Computed values

* InAlP2 (P-4m2) with Cd on 6.25% of the Al sites (6.8×10²⁰ cm⁻³), ordered alloy, periodic array of neutral dopants, at the undoped r2SCAN lattice, no spin-orbit coupling: LAK on r2SCAN geometries (remark: not checked against measurements) number of free holes per dopant atom 1